{"compound": "Y₂AgTe", "space_group": "R-3m, #166", "method": "r²SCAN+rVV10", "formation energy [eV atom⁻¹]": -0.8}